Relaxed structures from a DFT study of Cr at the coincidence interface of Ru(0001) with β-Si3N4(0001)

They can include metastable forms and reference structures, such as a clean host or a free molecule. Learned potentials proposed many of the starting structures, and made any amorphous part.

A periodic cell (CrN96Ru149Si72, net moment 1.4 μB), relaxed in r2SCAN with the first 67 atoms held:
318
Lattice="13.5215 0 0 -6.7608 11.71 0 0 0 24.551" pbc="T T T"
Ru 2.24 0.791 0.638
Ru 4.955 5.45 0.638
Ru -3.128 5.488 0.618
Ru -0.438 5.472 0.638
Ru 6.314 7.772 0.618
Ru -3.189 10.163 0.618
Ru 4.944 0.763 0.735
Ru -0.457 0.888 0.662
Ru -1.814 3.144 0.735
Ru 6.22 3.066 0.662
Ru 9.002 3.11 0.68
Ru 7.588 5.405 0.707
Ru -1.715 7.775 0.707
Ru 0.995 7.759 0.662
Ru 3.627 7.806 0.735
Ru -0.434 10.147 0.68
Ru -5.877 10.243 0.707
Ru 4.95 10.166 0.68
Ru 7.614 0.785 0.839
Ru 10.392 0.82 0.839
Ru 3.578 3.05 0.823
Ru 0.849 3.183 0.823
Ru 2.329 5.48 0.823
Ru -4.508 7.808 0.788
Ru 2.273 10.108 0.839
N 11.282 1.07 21.818
N 2.063 1.39 21.819
N 6.953 1.432 21.818
N 4.525 4.998 21.819
N 0.169 5.326 21.819
N 8.827 5.316 21.804
N -2.257 8.893 21.804
N 2.044 9.211 21.818
N 6.948 9.215 21.804
Si 9.543 3.704 21.879
Si -1.563 5.524 21.944
Si 5.563 6.399 21.944
Si 5.194 9.401 21.879
Si -1.219 10.318 21.879
Si -4.003 11.5 21.944
N 4.497 0.027 22.009
Si 5.221 1.648 21.953
Si -1.186 2.462 21.953
N -2.228 3.9 22.009
Si 2.723 7.603 21.953
N 4.488 7.787 22.009
N 9.013 0.001 23.216
Si 10.805 0.17 23.215
Si 7.971 1.469 23.215
N 8.974 2.833 23.203
N 2.252 3.904 23.213
Si 8.375 6.158 23.232
N -4.508 7.808 23.184
Si -2.761 8.08 23.232
Si 7.904 9.185 23.232
Si 1.502 10.075 23.215
N -0.181 10.261 23.203
N 4.724 10.329 23.203
Si 1.597 2.174 23.281
Si 4.079 4.202 23.281
Si 1.082 5.337 23.281
N -0.166 2.264 23.372
N 4.882 2.631 23.372
N -2.109 6.414 23.38
N 6.606 6.427 23.38
N 2.041 6.818 23.372
N -4.501 10.583 23.38
Ru 10.341 3.922 2.737
Ru 4.985 8.603 2.736
Ru -1.804 10.902 2.737
Ru 0.915 1.543 2.78
Ru 3.596 1.51 2.808
Ru 6.291 1.57 2.789
Ru 11.737 1.581 2.787
Ru -0.493 3.94 2.808
Ru 2.254 3.906 2.82
Ru 4.968 3.927 2.78
Ru 7.65 3.891 2.763
Ru -1.826 6.237 2.844
Ru 0.879 6.247 2.78
Ru 9.012 6.204 2.757
Ru 3.657 6.267 2.81
Ru 6.313 6.272 2.843
Ru -3.116 8.61 2.758
Ru -0.431 8.589 2.764
Ru 2.259 8.568 2.786
Ru 7.625 8.615 2.757
Ru -4.487 10.918 2.845
Ru 6.301 10.949 2.762
Ru 8.993 1.584 2.864
Ru 0.894 10.905 2.863
Ru 3.633 10.941 2.868
Ru 2.25 0.779 4.911
Ru 4.96 0.774 4.936
Ru 7.646 0.781 4.94
Ru 10.37 0.796 4.932
Ru 13.066 0.785 4.932
Ru 0.887 3.119 4.926
Ru 3.617 3.117 4.928
Ru 6.309 3.123 4.928
Ru 9.014 3.148 4.923
Ru 11.707 3.126 4.936
Ru -0.453 5.472 4.909
Ru 2.252 5.482 4.928
Ru 4.962 5.466 4.912
Ru 7.665 5.46 4.905
Ru 10.355 5.456 4.923
Ru -4.509 7.81 4.905
Ru -1.8 7.819 4.904
Ru 0.901 7.807 4.928
Ru 3.609 7.819 4.941
Ru 6.304 7.82 4.921
Ru -3.144 10.148 4.922
Ru -0.472 10.143 4.925
Ru 2.261 10.138 4.933
Ru 4.972 10.137 4.922
Ru 7.652 10.151 4.906
Ru 2.255 3.91 7.046
Ru 9.019 6.266 7.046
Ru -3.171 8.589 7.047
Ru 7.674 8.58 7.049
Ru 0.9 1.571 7.097
Ru 3.61 1.586 7.096
Ru 6.316 1.586 7.097
Ru 9.016 1.569 7.083
Ru 11.74 1.555 7.087
Ru -0.435 3.895 7.094
Ru 4.953 3.905 7.091
Ru 7.67 3.906 7.069
Ru 10.373 3.892 7.074
Ru 0.908 6.25 7.092
Ru 3.587 6.246 7.099
Ru 6.318 6.246 7.083
Ru -1.799 6.258 7.08
Ru -0.451 8.601 7.072
Ru 2.239 8.582 7.085
Ru 4.94 8.592 7.07
Ru -4.512 10.932 7.083
Ru -1.793 10.948 7.074
Ru 0.895 10.943 7.081
Ru 3.605 10.929 7.099
Ru 6.306 10.933 7.06
Ru 10.351 5.474 9.149
Ru 2.25 0.809 9.163
Ru 7.669 0.797 9.221
Ru 10.371 0.767 9.197
Ru 4.96 0.858 9.214
Ru -1.747 3.089 9.209
Ru 9.018 3.117 9.211
Ru 6.325 3.166 9.247
Ru -0.429 5.461 9.163
Ru 4.94 5.456 9.164
Ru 7.725 5.461 9.154
Ru -4.509 7.811 9.234
Ru 3.538 7.791 9.222
Ru 6.318 7.821 9.15
Ru -1.828 7.869 9.153
Ru -3.151 10.139 9.151
Ru 7.62 10.102 9.156
Ru -0.443 10.161 9.213
Ru 2.245 10.158 9.205
Ru 4.945 10.159 9.203
Ru 13.088 0.746 9.252
Ru 0.902 3.095 9.264
Ru 3.635 3.143 9.267
Ru 2.223 5.486 9.267
Ru 0.861 7.81 9.25
Ru -1.841 6.281 11.112
Ru 6.364 6.271 11.114
Ru -4.516 10.883 11.111
Ru 10.5 3.914 11.218
Ru 4.894 8.479 11.23
Ru -1.87 11.041 11.221
Ru 11.718 1.421 11.275
Ru 9.04 1.531 11.267
Ru 6.428 1.647 11.288
Ru 2.254 3.906 11.262
Ru 7.694 4.003 11.327
Ru 9.041 6.196 11.31
Ru -3.118 8.641 11.31
Ru -0.55 8.57 11.329
Ru 7.601 8.597 11.31
Ru 2.134 8.672 11.286
Cr 3.58 10.921 11.33
Ru 6.39 10.869 11.332
Ru 0.915 10.989 11.268
Ru 0.97 1.507 11.36
Ru 3.566 1.664 11.39
Ru -0.347 3.904 11.377
Ru 4.97 3.996 11.355
Ru 0.823 6.22 11.358
Ru 3.546 6.172 11.375
N 2.105 1.386 13.223
N 4.511 5.022 13.224
N 0.154 5.295 13.222
N 8.672 5.282 13.226
N -2.151 8.763 13.226
N 7.021 9.362 13.231
N 11.297 1.196 13.312
N 6.818 1.379 13.32
Si 5.107 1.544 13.332
Si -1.215 2.592 13.321
Si 9.379 3.717 13.308
Si -1.581 5.581 13.282
Si 5.632 6.374 13.284
Si 2.866 7.557 13.327
N 2.164 9.125 13.322
Si 5.318 9.517 13.321
Si -1.151 10.159 13.311
Si -4.045 11.445 13.284
N 11.144 3.966 13.356
N 4.638 7.872 13.365
N -2.251 11.559 13.361
N 2.253 3.901 14.52
N 2.254 11.706 14.547
Si 10.767 0.25 14.63
Si 7.918 1.387 14.626
Si 1.568 2.291 14.618
Si 3.99 4.111 14.619
Si 1.204 5.301 14.618
Si 8.282 6.2 14.64
N -4.503 7.801 14.582
Si -2.749 7.965 14.64
Si 8.004 9.238 14.646
Si 1.599 10.063 14.629
N -0.179 2.506 14.719
N 4.67 2.488 14.726
N 8.934 2.827 14.708
N -2.043 6.385 14.745
N 6.559 6.376 14.747
N 2.269 6.702 14.722
N -0.156 10.222 14.709
N 4.749 10.359 14.708
N -4.508 10.645 14.748
N 4.519 0 16.113
N 11.269 1.053 16.114
N 2.023 1.429 16.097
N 6.974 1.421 16.114
Si 5.223 1.621 16.144
Si -1.205 2.47 16.14
Si 9.499 3.708 16.118
N 11.265 3.89 16.11
N 4.51 4.937 16.097
N 0.229 5.337 16.096
N 8.784 5.325 16.093
Si -1.533 5.505 16.144
Si 5.539 6.378 16.144
Si 2.746 7.612 16.142
N 4.502 7.812 16.114
N -2.243 8.841 16.091
N 2.043 9.228 16.116
N 6.987 9.243 16.093
Si 5.227 9.432 16.121
Si -1.201 10.271 16.118
Si -4.001 11.53 16.146
Si 10.772 0.192 17.539
Si 7.968 1.424 17.539
Si 1.539 2.286 17.538
N 2.254 3.902 17.521
Si 4.011 4.091 17.539
Si 1.212 5.329 17.538
Si 8.297 6.189 17.529
N -4.506 7.805 17.52
Si -2.748 7.991 17.529
Si 7.975 9.235 17.531
Si 1.543 10.09 17.539
N 2.254 11.708 17.529
N -0.22 2.457 17.579
N 4.742 2.482 17.582
N 8.997 2.864 17.555
N -2.014 6.379 17.577
N 6.534 6.359 17.578
N 2.24 6.766 17.581
N -0.219 10.26 17.555
N 4.746 10.291 17.555
N -4.518 10.677 17.579
N 4.505 0.002 19.03
N 11.287 1.035 18.981
N 2.017 1.422 18.983
N 6.981 1.45 18.981
Si 5.221 1.619 19.027
Si -1.208 2.475 19.025
Si 9.513 3.714 18.989
N -2.251 3.904 19.028
N 4.52 4.939 18.983
N 0.223 5.348 18.982
N 8.777 5.324 18.968
Si -1.537 5.519 19.022
Si 5.548 6.378 19.023
Si 2.747 7.614 19.026
N 4.506 7.803 19.029
N -2.239 8.841 18.967
N 2.014 9.223 18.982
N 6.984 9.253 18.968
Si 5.221 9.42 18.99
Si -1.213 10.284 18.989
Si -4.011 11.522 19.023
N 9.014 0 20.439
Si 10.776 0.181 20.408
Si 7.976 1.437 20.408
Si 1.538 2.286 20.418
N 9.018 2.866 20.42
N 2.253 3.904 20.441
Si 4.011 4.094 20.418
Si 1.209 5.331 20.418
Si 8.297 6.194 20.397
N -4.508 7.807 20.418
Si -2.753 7.992 20.397
Si 7.976 9.234 20.398
Si 1.528 10.093 20.408
N -0.231 10.281 20.42
N 4.733 10.274 20.419
N -0.217 2.462 20.47
N 4.736 2.486 20.47
N -2.03 6.381 20.466
N 6.54 6.373 20.466
N 2.24 6.763 20.471
N -4.512 10.666 20.467

A periodic cell (CrN96Ru149Si72, net moment 1.1 μB), relaxed in r2SCAN with the first 67 atoms held:
318
Lattice="13.5215 0 0 -6.7608 11.71 0 0 0 24.551" pbc="T T T"
Ru 2.24 0.791 0.638
Ru 4.955 5.45 0.638
Ru -3.128 5.488 0.618
Ru -0.438 5.472 0.638
Ru 6.314 7.772 0.618
Ru -3.189 10.163 0.618
Ru 4.944 0.763 0.735
Ru -0.457 0.888 0.662
Ru -1.814 3.144 0.735
Ru 6.22 3.066 0.662
Ru 9.002 3.11 0.68
Ru 7.588 5.405 0.707
Ru -1.715 7.775 0.707
Ru 0.995 7.759 0.662
Ru 3.627 7.806 0.735
Ru -0.434 10.147 0.68
Ru -5.877 10.243 0.707
Ru 4.95 10.166 0.68
Ru 7.614 0.785 0.839
Ru 10.392 0.82 0.839
Ru 3.578 3.05 0.823
Ru 0.849 3.183 0.823
Ru 2.329 5.48 0.823
Ru -4.508 7.808 0.788
Ru 2.273 10.108 0.839
N 11.282 1.07 21.818
N 2.063 1.39 21.819
N 6.953 1.432 21.818
N 4.525 4.998 21.819
N 0.169 5.326 21.819
N 8.827 5.316 21.804
N -2.257 8.893 21.804
N 2.044 9.211 21.818
N 6.948 9.215 21.804
Si 9.543 3.704 21.879
Si -1.563 5.524 21.944
Si 5.563 6.399 21.944
Si 5.194 9.401 21.879
Si -1.219 10.318 21.879
Si -4.003 11.5 21.944
N 4.497 0.027 22.009
Si 5.221 1.648 21.953
Si -1.186 2.462 21.953
N -2.228 3.9 22.009
Si 2.723 7.603 21.953
N 4.488 7.787 22.009
N 9.013 0.001 23.216
Si 10.805 0.17 23.215
Si 7.971 1.469 23.215
N 8.974 2.833 23.203
N 2.252 3.904 23.213
Si 8.375 6.158 23.232
N -4.508 7.808 23.184
Si -2.761 8.08 23.232
Si 7.904 9.185 23.232
Si 1.502 10.075 23.215
N -0.181 10.261 23.203
N 4.724 10.329 23.203
Si 1.597 2.174 23.281
Si 4.079 4.202 23.281
Si 1.082 5.337 23.281
N -0.166 2.264 23.372
N 4.882 2.631 23.372
N -2.109 6.414 23.38
N 6.606 6.427 23.38
N 2.041 6.818 23.372
N -4.501 10.583 23.38
Ru 10.341 3.922 2.738
Ru 4.986 8.603 2.737
Ru -1.803 10.901 2.737
Ru 0.916 1.542 2.779
Ru 3.596 1.508 2.807
Ru 6.29 1.57 2.788
Ru 11.736 1.579 2.788
Ru -0.493 3.942 2.808
Ru 2.254 3.905 2.825
Ru 4.969 3.927 2.78
Ru 7.651 3.891 2.763
Ru -1.825 6.235 2.846
Ru 0.878 6.246 2.78
Ru 9.013 6.203 2.757
Ru 3.659 6.265 2.809
Ru 6.312 6.271 2.844
Ru -3.115 8.609 2.758
Ru -0.431 8.588 2.764
Ru 2.259 8.568 2.787
Ru 7.626 8.614 2.757
Ru -4.486 10.919 2.845
Ru 6.301 10.948 2.764
Ru 8.995 1.583 2.864
Ru 0.896 10.903 2.863
Ru 3.634 10.941 2.863
Ru 2.25 0.78 4.917
Ru 4.962 0.772 4.935
Ru 7.646 0.78 4.934
Ru 10.371 0.796 4.932
Ru 13.067 0.783 4.926
Ru 0.888 3.118 4.927
Ru 3.616 3.118 4.929
Ru 6.311 3.121 4.926
Ru 9.016 3.145 4.923
Ru 11.707 3.123 4.936
Ru -0.452 5.47 4.917
Ru 2.253 5.479 4.928
Ru 4.962 5.464 4.918
Ru 7.666 5.458 4.907
Ru 10.356 5.455 4.923
Ru -4.508 7.808 4.905
Ru -1.8 7.817 4.904
Ru 0.902 7.809 4.926
Ru 3.61 7.818 4.935
Ru 6.304 7.82 4.921
Ru -3.143 10.147 4.921
Ru -0.471 10.142 4.924
Ru 2.262 10.137 4.933
Ru 4.974 10.136 4.923
Ru 7.651 10.15 4.906
Ru 9.021 6.265 7.047
Ru -3.169 8.586 7.046
Ru 7.677 8.578 7.047
Ru 0.904 1.565 7.087
Ru 3.61 1.58 7.091
Ru 6.316 1.586 7.094
Ru 9.023 1.566 7.09
Ru 11.74 1.552 7.094
Ru -0.437 3.897 7.091
Ru 2.255 3.907 7.067
Ru 4.958 3.905 7.085
Ru 7.673 3.902 7.069
Ru 10.377 3.89 7.073
Ru 0.905 6.248 7.086
Ru 3.594 6.242 7.09
Ru 6.318 6.242 7.087
Ru -1.796 6.255 7.085
Ru -0.45 8.599 7.067
Ru 2.236 8.582 7.093
Ru 4.944 8.591 7.073
Ru -4.511 10.932 7.086
Ru -1.793 10.947 7.073
Ru 0.899 10.936 7.087
Ru 3.607 10.928 7.089
Ru 6.305 10.928 7.066
Ru 10.351 5.472 9.149
Ru 6.324 7.819 9.149
Ru -3.15 10.133 9.149
Ru -0.426 0.748 9.248
Ru 2.251 0.812 9.172
Ru 7.666 0.797 9.217
Ru 10.378 0.774 9.217
Ru 4.966 0.855 9.214
Ru -1.744 3.084 9.214
Ru 9.02 3.114 9.212
Ru 6.33 3.162 9.247
Ru 4.936 5.45 9.172
Ru -0.423 5.455 9.173
Ru 7.729 5.458 9.155
Ru -4.506 7.809 9.233
Ru 0.862 7.808 9.247
Ru 3.541 7.78 9.213
Ru -1.827 7.869 9.153
Ru 2.241 10.146 9.216
Ru 7.623 10.098 9.154
Ru -0.444 10.16 9.209
Ru 4.948 10.153 9.211
Ru 0.917 3.099 9.259
Ru 3.623 3.15 9.26
Ru 2.224 5.468 9.259
Ru -1.843 6.283 11.112
Ru 6.367 6.269 11.113
Ru -4.515 10.878 11.111
Ru 10.499 3.918 11.221
Ru 4.904 8.473 11.221
Ru -1.873 11.037 11.221
Ru 11.73 1.423 11.288
Ru 9.041 1.509 11.268
Ru 6.43 1.644 11.288
Cr 2.256 3.906 11.339
Ru 7.692 4.006 11.331
Ru 9.043 6.194 11.31
Ru -3.116 8.639 11.312
Ru -0.547 8.57 11.323
Ru 7.603 8.595 11.311
Ru 2.13 8.653 11.288
Ru 3.549 10.941 11.265
Ru 6.385 10.858 11.326
Ru 0.936 10.978 11.265
Ru 0.971 1.509 11.354
Ru 3.568 1.658 11.371
Ru -0.341 3.902 11.374
Ru 4.976 3.991 11.353
Ru 0.824 6.222 11.352
Ru 3.545 6.166 11.369
N 2.102 1.397 13.222
N 4.503 5.025 13.222
N 0.158 5.29 13.221
N 8.667 5.285 13.224
N -2.154 8.77 13.227
N 7.004 9.369 13.226
N 11.312 1.212 13.322
N 6.818 1.387 13.321
Si 5.108 1.555 13.329
Si -1.208 2.608 13.328
Si 9.38 3.722 13.31
Si -1.576 5.587 13.281
Si 5.626 6.378 13.281
Si 2.862 7.551 13.329
N 2.156 9.117 13.322
Si 5.295 9.532 13.31
Si -1.155 10.166 13.311
Si -4.05 11.457 13.281
N 11.144 3.977 13.357
N 4.632 7.878 13.357
N -2.254 11.568 13.357
N 2.254 3.905 14.511
N 9.014 0.001 14.551
Si 10.766 0.256 14.626
Si 7.918 1.391 14.627
Si 1.567 2.296 14.62
Si 3.99 4.115 14.62
Si 1.203 5.303 14.62
Si 8.277 6.205 14.638
N -4.508 7.807 14.577
Si -2.754 7.971 14.639
Si 7.995 9.246 14.639
Si 1.599 10.067 14.626
N -0.177 2.519 14.726
N 4.669 2.493 14.727
N 8.935 2.83 14.708
N -2.041 6.391 14.743
N 6.554 6.379 14.743
N 2.268 6.702 14.726
N -0.158 10.227 14.707
N 4.744 10.365 14.707
N -4.514 10.652 14.743
N 4.517 0.002 16.111
N 11.268 1.057 16.114
N 2.023 1.433 16.098
N 6.972 1.425 16.114
Si 5.222 1.623 16.143
Si -1.206 2.474 16.143
Si 9.498 3.712 16.117
N 11.264 3.894 16.111
N 4.509 4.941 16.098
N 0.228 5.34 16.097
N 8.782 5.33 16.09
Si -1.534 5.509 16.143
Si 5.536 6.382 16.143
Si 2.744 7.616 16.143
N 4.5 7.816 16.111
N -2.246 8.845 16.091
N 2.041 9.231 16.114
N 6.984 9.248 16.09
Si 5.225 9.437 16.117
Si -1.203 10.274 16.117
Si -4.004 11.532 16.143
N 9.014 0.001 17.53
Si 10.771 0.195 17.538
Si 7.967 1.426 17.538
Si 1.538 2.289 17.538
N 2.253 3.904 17.52
Si 4.01 4.093 17.538
Si 1.211 5.332 17.538
Si 8.296 6.192 17.528
N -4.508 7.808 17.518
Si -2.75 7.994 17.528
Si 7.973 9.237 17.528
Si 1.542 10.092 17.538
N -0.221 2.46 17.581
N 4.741 2.485 17.582
N 8.996 2.867 17.554
N -2.015 6.382 17.577
N 6.532 6.362 17.577
N 2.239 6.769 17.581
N -0.22 10.262 17.554
N 4.744 10.293 17.554
N -4.519 10.679 17.577
N 4.504 0.003 19.029
N 11.286 1.036 18.981
N 2.016 1.423 18.983
N 6.981 1.452 18.981
Si 5.22 1.621 19.027
Si -1.209 2.477 19.026
Si 9.512 3.716 18.989
N -2.252 3.905 19.029
N 4.519 4.94 18.983
N 0.222 5.35 18.983
N 8.775 5.326 18.967
Si -1.538 5.521 19.022
Si 5.548 6.379 19.022
Si 2.747 7.616 19.027
N 4.506 7.805 19.029
N -2.24 8.842 18.967
N 2.013 9.225 18.981
N 6.984 9.255 18.967
Si 5.22 9.422 18.989
Si -1.214 10.286 18.989
Si -4.012 11.524 19.022
N 9.013 0.001 20.439
Si 10.776 0.181 20.408
Si 7.976 1.438 20.408
Si 1.538 2.287 20.418
N 9.018 2.867 20.419
N 2.252 3.905 20.441
Si 4.011 4.095 20.418
Si 1.208 5.332 20.418
Si 8.296 6.195 20.397
N -4.508 7.808 20.417
Si -2.753 7.993 20.397
Si 7.975 9.235 20.397
Si 1.528 10.094 20.408
N -0.232 10.281 20.42
N 4.733 10.274 20.419
N -0.217 2.463 20.47
N 4.736 2.487 20.47
N -2.03 6.382 20.466
N 6.54 6.374 20.466
N 2.239 6.764 20.47
N -4.513 10.667 20.466

A periodic cell (CrN96Ru149Si72, net moment 1.5 μB), relaxed in r2SCAN with the first 67 atoms held:
318
Lattice="13.5215 0 0 -6.7608 11.71 0 0 0 24.551" pbc="T T T"
Ru 2.24 0.791 0.638
Ru 4.955 5.45 0.638
Ru -3.128 5.488 0.618
Ru -0.438 5.472 0.638
Ru 6.314 7.772 0.618
Ru -3.189 10.163 0.618
Ru 4.944 0.763 0.735
Ru -0.457 0.888 0.662
Ru -1.814 3.144 0.735
Ru 6.22 3.066 0.662
Ru 9.002 3.11 0.68
Ru 7.588 5.405 0.707
Ru -1.715 7.775 0.707
Ru 0.995 7.759 0.662
Ru 3.627 7.806 0.735
Ru -0.434 10.147 0.68
Ru -5.877 10.243 0.707
Ru 4.95 10.166 0.68
Ru 7.614 0.785 0.839
Ru 10.392 0.82 0.839
Ru 3.578 3.05 0.823
Ru 0.849 3.183 0.823
Ru 2.329 5.48 0.823
Ru -4.508 7.808 0.788
Ru 2.273 10.108 0.839
N 11.282 1.07 21.818
N 2.063 1.39 21.819
N 6.953 1.432 21.818
N 4.525 4.998 21.819
N 0.169 5.326 21.819
N 8.827 5.316 21.804
N -2.257 8.893 21.804
N 2.044 9.211 21.818
N 6.948 9.215 21.804
Si 9.543 3.704 21.879
Si -1.563 5.524 21.944
Si 5.563 6.399 21.944
Si 5.194 9.401 21.879
Si -1.219 10.318 21.879
Si -4.003 11.5 21.944
N 4.497 0.027 22.009
Si 5.221 1.648 21.953
Si -1.186 2.462 21.953
N -2.228 3.9 22.009
Si 2.723 7.603 21.953
N 4.488 7.787 22.009
N 9.013 0.001 23.216
Si 10.805 0.17 23.215
Si 7.971 1.469 23.215
N 8.974 2.833 23.203
N 2.252 3.904 23.213
Si 8.375 6.158 23.232
N -4.508 7.808 23.184
Si -2.761 8.08 23.232
Si 7.904 9.185 23.232
Si 1.502 10.075 23.215
N -0.181 10.261 23.203
N 4.724 10.329 23.203
Si 1.597 2.174 23.281
Si 4.079 4.202 23.281
Si 1.082 5.337 23.281
N -0.166 2.264 23.372
N 4.882 2.631 23.372
N -2.109 6.414 23.38
N 6.606 6.427 23.38
N 2.041 6.818 23.372
N -4.501 10.583 23.38
Ru 10.341 3.92 2.736
Ru 4.987 8.603 2.737
Ru -1.803 10.901 2.738
Ru 0.915 1.543 2.779
Ru 3.597 1.51 2.807
Ru 6.291 1.57 2.788
Ru 11.736 1.579 2.789
Ru -0.493 3.94 2.807
Ru 2.254 3.905 2.82
Ru 4.969 3.927 2.779
Ru 7.652 3.89 2.762
Ru -1.826 6.237 2.843
Ru 0.879 6.247 2.78
Ru 9.012 6.204 2.766
Ru 3.657 6.266 2.809
Ru 6.314 6.272 2.84
Ru -3.114 8.61 2.756
Ru -0.433 8.587 2.765
Ru 2.259 8.569 2.787
Ru 7.626 8.614 2.756
Ru -4.487 10.918 2.843
Ru 6.301 10.948 2.764
Ru 8.995 1.585 2.866
Ru 0.895 10.903 2.864
Ru 3.634 10.941 2.863
Ru -0.452 0.785 4.925
Ru 2.251 0.779 4.909
Ru 4.962 0.774 4.935
Ru 7.647 0.781 4.936
Ru 10.37 0.796 4.934
Ru 0.887 3.118 4.925
Ru 3.618 3.117 4.927
Ru 6.309 3.12 4.926
Ru 9.014 3.145 4.934
Ru 11.709 3.122 4.935
Ru -0.452 5.471 4.91
Ru 2.253 5.479 4.926
Ru 4.961 5.465 4.91
Ru 7.665 5.459 4.904
Ru 10.355 5.456 4.92
Ru -4.508 7.809 4.905
Ru -1.801 7.817 4.915
Ru 0.902 7.807 4.928
Ru 3.61 7.818 4.934
Ru 6.304 7.821 4.929
Ru -3.142 10.149 4.92
Ru -0.471 10.142 4.926
Ru 2.261 10.138 4.934
Ru 4.974 10.136 4.924
Ru 7.65 10.152 4.905
Ru 2.256 3.909 7.045
Ru -3.166 8.591 7.042
Ru 7.675 8.582 7.046
Ru 0.903 1.57 7.091
Ru 3.612 1.585 7.093
Ru 6.317 1.588 7.093
Ru 9.022 1.569 7.097
Ru 11.739 1.553 7.091
Ru -0.434 3.891 7.099
Ru 4.957 3.902 7.091
Ru 7.673 3.905 7.061
Ru 10.377 3.888 7.061
Ru 0.909 6.249 7.091
Ru 3.587 6.244 7.092
Ru 6.314 6.248 7.071
Ru -1.797 6.256 7.078
Ru 9.022 6.264 7.055
Ru -0.454 8.599 7.074
Ru 2.236 8.585 7.09
Ru 4.943 8.593 7.076
Ru -4.511 10.931 7.082
Ru -1.791 10.947 7.073
Ru 0.9 10.937 7.088
Ru 3.605 10.929 7.089
Ru 6.305 10.928 7.067
Ru 7.732 5.459 9.136
Ru 10.341 5.469 9.139
Ru -3.15 10.141 9.149
Ru -0.426 0.749 9.246
Ru 2.252 0.808 9.161
Ru 7.665 0.797 9.218
Ru 10.38 0.772 9.215
Ru 4.967 0.858 9.212
Ru -1.742 3.085 9.208
Ru 9.018 3.129 9.222
Ru -0.426 5.456 9.159
Ru 4.936 5.45 9.155
Ru 0.86 7.808 9.248
Ru 3.54 7.779 9.211
Ru 6.326 7.817 9.151
Ru 9.014 7.796 9.219
Ru -1.835 7.864 9.16
Ru 2.241 10.148 9.218
Ru 7.625 10.103 9.152
Ru -0.443 10.159 9.213
Ru 4.947 10.156 9.21
Ru 0.905 3.093 9.264
Ru 3.638 3.142 9.265
Ru 6.336 3.168 9.252
Ru 2.224 5.487 9.265
Ru -1.85 6.273 11.11
Ru 6.366 6.262 11.096
Ru -4.514 10.882 11.108
Ru 10.502 3.903 11.22
Ru 4.9 8.476 11.219
Ru -1.868 11.046 11.221
Ru 11.729 1.424 11.284
Ru 9.046 1.516 11.264
Ru 6.437 1.648 11.289
Ru 2.26 3.907 11.26
Ru 7.72 4.009 11.338
Ru -0.552 8.561 11.33
Ru 7.598 8.6 11.306
Ru -3.117 8.65 11.31
Ru 2.129 8.657 11.287
Ru 3.55 10.937 11.266
Ru 6.384 10.86 11.325
Ru 0.936 10.982 11.268
Ru 0.973 1.51 11.357
Ru 3.566 1.659 11.382
Ru -0.343 3.902 11.384
Ru 4.976 3.996 11.355
Ru 0.814 6.223 11.354
Ru 3.552 6.167 11.379
Cr 9.048 6.223 11.527
N 2.103 1.388 13.222
N 4.518 5.03 13.222
N 0.147 5.293 13.219
N -2.154 8.768 13.226
N 7.012 9.367 13.227
N 11.31 1.208 13.32
N 6.82 1.386 13.323
Si 5.111 1.55 13.329
Si -1.212 2.606 13.33
Si 9.376 3.717 13.313
N 8.677 5.288 13.254
Si -1.592 5.584 13.281
Si 5.648 6.381 13.277
Si 2.874 7.551 13.329
N 2.162 9.114 13.323
Si 5.303 9.53 13.311
Si -1.152 10.162 13.31
Si -4.045 11.448 13.282
N 11.14 3.968 13.363
N 4.644 7.877 13.355
N -2.25 11.564 13.358
N 2.255 3.905 14.515
Si 10.767 0.253 14.626
Si 7.919 1.387 14.63
Si 1.571 2.295 14.618
Si 3.993 4.116 14.616
Si 1.202 5.301 14.614
N -4.505 7.803 14.581
Si -2.75 7.97 14.641
Si 7.998 9.243 14.641
Si 1.601 10.063 14.626
N 2.255 11.708 14.551
N -0.175 2.516 14.724
N 4.67 2.492 14.724
N 8.936 2.826 14.714
Si 8.28 6.201 14.663
N -2.044 6.389 14.747
N 2.27 6.7 14.722
N -0.155 10.224 14.707
N 4.747 10.363 14.706
N -4.509 10.647 14.745
N 6.559 6.38 14.751
N 4.519 0.002 16.111
N 11.27 1.055 16.113
N 2.024 1.431 16.096
N 6.973 1.422 16.116
Si 5.223 1.623 16.143
Si -1.204 2.471 16.142
Si 9.501 3.707 16.123
N 11.266 3.892 16.113
N 4.51 4.939 16.097
N 0.229 5.34 16.095
N 8.785 5.325 16.106
Si -1.533 5.507 16.144
Si 5.536 6.381 16.146
Si 2.744 7.613 16.142
N 4.5 7.815 16.111
N -2.244 8.844 16.092
N 2.041 9.228 16.114
N 6.986 9.246 16.092
Si 5.226 9.435 16.117
Si -1.201 10.274 16.117
Si -4.002 11.531 16.144
N 9.015 -0.001 17.53
Si 10.772 0.193 17.538
Si 7.968 1.423 17.54
Si 1.539 2.287 17.538
N 2.253 3.903 17.52
Si 4.01 4.092 17.538
Si 1.212 5.33 17.537
Si 8.296 6.191 17.537
N -4.507 7.806 17.521
Si -2.748 7.992 17.529
Si 7.974 9.236 17.529
Si 1.543 10.09 17.538
N -0.219 2.458 17.581
N 4.741 2.484 17.581
N 8.998 2.864 17.558
N -2.014 6.38 17.578
N 6.533 6.362 17.58
N 2.239 6.767 17.581
N -0.219 10.261 17.554
N 4.745 10.292 17.553
N -4.518 10.678 17.578
N 4.505 0.002 19.029
N 11.287 1.035 18.981
N 2.017 1.423 18.983
N 6.981 1.45 18.982
Si 5.22 1.62 19.026
Si -1.208 2.475 19.026
Si 9.513 3.714 18.992
N -2.251 3.904 19.03
N 4.519 4.939 18.983
N 0.223 5.348 18.982
N 8.776 5.324 18.973
Si -1.537 5.52 19.023
Si 5.547 6.379 19.023
Si 2.747 7.615 19.026
N 4.505 7.804 19.029
N -2.239 8.842 18.967
N 2.013 9.224 18.981
N 6.984 9.254 18.968
Si 5.22 9.421 18.989
Si -1.213 10.285 18.989
Si -4.011 11.523 19.023
N 9.014 0 20.439
Si 10.776 0.181 20.408
Si 7.976 1.437 20.409
Si 1.538 2.286 20.418
N 9.018 2.866 20.421
N 2.253 3.904 20.441
Si 4.011 4.094 20.418
Si 1.209 5.331 20.418
Si 8.296 6.196 20.399
N -4.508 7.808 20.418
Si -2.753 7.993 20.397
Si 7.975 9.235 20.397
Si 1.528 10.093 20.408
N -0.231 10.281 20.42
N 4.733 10.274 20.419
N -0.217 2.462 20.47
N 4.736 2.486 20.47
N -2.029 6.382 20.466
N 6.539 6.374 20.467
N 2.239 6.763 20.47
N -4.513 10.667 20.466
